Computed values

Calculations on a neutral Nb vacancy in NbS2F2 (P-1) (30-atom cell, from the pure elements) with r2SCAN+rVV10 yield a formation enthalpy of 6.09 eV.
Calculations on the S_Se defect (site 1 of 3) in Ag₃PSe₄ (Pmn2₁) (1 out of 16) with r²SCAN yield a unit cell dimension a of 7.958 Å, a lattice parameter b of 7.301 Å, a lattice constant c of 6.667 Å, a ⟨dNN⟩ at the dopant site of 2.059 Å and a relative change in volume per atom of -0.677 %.
With HSE06, we obtain for the neutral Vac_C defect (next to 5 Nb and 1 Ta) in TiNb₄TaC₆ (P1) (36 atoms/cell) a mean density of states in a window of roughly ±0.4 eV centred on EF of 0.273 states/eV per atom.
Calculations on the Ta_Mo defect (site 2 of 2) in K₂Mo₃As₃ (P6̄m2) (1 out of 12) with PBEsol yield a mean density of states in a window of roughly ±0.4 eV centred on EF of 0.507 states/eV per atom.
With LDA, we obtain for the Cd_In defect in delafossite AgInO₂ (R3̄m) (1 out of 7) (remark: doubtful) a net spin magnetisation per cell of 0.978 μ_B.
With MACE-MPA-0 (machine-learned potential), we obtain for a (110)-oriented surface of AuCu (Pm3̄m) (10.8 Å thick film) a surface energy per unit area of 0.90 J/m2.
Calculations on a (100)-oriented surface of YFeCrSi₂ (I4̄m2) (5.8 Å thick film) with PBEsol yield a work function of 4.12 eV.
With PBEsol+D3, we obtain for ordered CdTe₀.₂₅Se₀.₅S₀.₂₅ (Pm) (remark: doubtful: it includes the strain energy of another functional's geometry) a Cd₂SeS–Cd₂TeSe mixing energy (P3m1 endmembers as reference) of 1.061 meV per atom.